Calculated properties

compound & symmetry & system & functional & remark & result \\
\hline
Mn2FeCo & - & (11-20) slab, ~7 Å thick, outermost Mn replaced by Cr & DFT-LDA & doubtful & mean density of states in a window of roughly ±0.2 eV centred on EF 1.472 states/eV per atom; spin polarisation of the electronic states near the Fermi level -2.35 %; maximum local spin moment 2.825 μB \\
Sc5SnBi4 & I4/m & (110) surface, 13.2 Å film & r2SCAN+SOC & - & mean density of states in a window of roughly ±0.2 eV centred on EF 0.376 states/eV per atom \\
Rh2Ge(1 0 0) surface & Pnma & 10.8 Å thick layer & HSE & - & mean density of states in a window of roughly ±0.2 eV centred on EF 0.497 states/eV per atom \\
IrPdSi2(0 0 1) surface & P2_1/m & 12.1 Å thick layer & optB88-vdW & - & mean density of states in a window of roughly ±0.2 eV centred on EF 0.327 states/eV per atom \\
Zr5RuCo4 & P4/mmm & - & HSE & - & mean density of states in a window of roughly ±0.2 eV centred on EF 0.373 states/eV per atom; spin polarisation of the electronic states near the Fermi level 52.76 %; maximum local spin moment 1.754 μB \\
ZrNiGe(0 1 0) surface & Pnma & 5.8 Å thick layer & r²SCAN & - & mean density of states in a window of roughly ±0.2 eV centred on EF 0.922 states/eV per atom \\
CaPdCd(1 0 0) surface & Pnma & 10.8 Å thick layer & HSE & - & mean density of states in a window of roughly ±0.2 eV centred on EF 0.421 states/eV per atom \\
La2Ir2Pt2P3 & I-4m2 & - & GGA-PBEsol & - & mean density of states in a window of roughly ±0.2 eV centred on EF 0.346 states/eV per atom; Hill-averaged shear modulus GH 78.55 GPa; Hill Young's modulus EH 204.8 GPa; C11 282.8 GPa; C12 126.1 GPa; C13 115.6 GPa \\
RuPdAs & F-43m & (110) surface, 10.1 Å film & r²SCAN & - & mean density of states in a window of roughly ±0.2 eV centred on EF 0.575 states/eV per atom \\
Sc8C2O(1 1 0) surface & C2/m & 11.2 Å thick layer & HSEsol & - & mean density of states in a window of roughly ±0.2 eV centred on EF 0.736 states/eV per atom \\
CaNiCN(1 0 0) surface & P4/nmm & 5.1 Å thick layer & DFT-LDA & doubtful & mean density of states in a window of roughly ±0.2 eV centred on EF 0.467 states/eV per atom \\
RhPd & P3m1 & (11-20) surface, 5.4 Å film & r2SCAN+SOC & - & mean density of states in a window of roughly ±0.2 eV centred on EF 1.690 states/eV per atom \\
NbAuAl & P-6m2 & (11-20) surface, 6.6 Å film & r²SCAN & - & mean density of states in a window of roughly ±0.2 eV centred on EF 0.758 states/eV per atom \\
Co3Si(1 0 0) surface & Pmmn & 4.0 Å thick layer & HSE & - & mean density of states in a window of roughly ±0.2 eV centred on EF 0.166 states/eV per atom; spin polarisation of the electronic states near the Fermi level 69.25 %; maximum local spin moment 2.109 μB \\
FePd5 & - & (010) slab, thickness ≈ 11 Å & HSE & - & mean density of states in a window of roughly ±0.2 eV centred on EF 0.446 states/eV per atom; spin polarisation of the electronic states near the Fermi level -67.43 %; maximum local spin moment 3.844 μB \\
NbInS2(11-20) surface & P-6m2 & 8.2 Å thick layer & HSE12s & - & mean density of states in a window of roughly ±0.2 eV centred on EF 0.352 states/eV per atom \\
MnGe2 & I4/mcm & (101) surface, 13.2 Å film & optB86b-vdW & - & mean density of states in a window of roughly ±0.2 eV centred on EF 0.648 states/eV per atom; spin polarisation of the electronic states near the Fermi level -18.16 %; maximum local spin moment 2.747 μB \\
CoPt2Ni(11-20) surface & R-3m & 12.0 Å thick layer & r²SCAN & - & mean density of states in a window of roughly ±0.2 eV centred on EF 0.853 states/eV per atom; spin polarisation of the electronic states near the Fermi level -66.26 %; maximum local spin moment 2.224 μB \\
Ba2Pt & R-3m & - & DFT-LDA & - & mean density of states in a window of roughly ±0.2 eV centred on EF 0.528 states/eV per atom; Fermi-surface average of vF 4.284 10⁵ m/s \\
MgZr4Rh5(1 0 1) surface & P4/mmm & 12.7 Å thick layer & r²SCAN & - & mean density of states in a window of roughly ±0.2 eV centred on EF 0.721 states/eV per atom \\
TiCuSb & I4/mmm & - & r²SCAN & - & mean density of states in a window of roughly ±0.2 eV centred on EF 0.535 states/eV per atom \\
BaNiGa2 & R-3m & - & GGA-PBEsol & - & mean density of states in a window of roughly ±0.2 eV centred on EF 0.742 states/eV per atom; Fermi-surface average of vF 4.393 10⁵ m/s \\
MgRuNiAl(1 1 0) surface & F-43m & 4.2 Å thick layer & HSE12 & - & mean density of states in a window of roughly ±0.2 eV centred on EF 0.425 states/eV per atom \\
Sc3Pt2In & P4/mmm & - & r²SCAN & - & mean density of states in a window of roughly ±0.2 eV centred on EF 0.576 states/eV per atom \\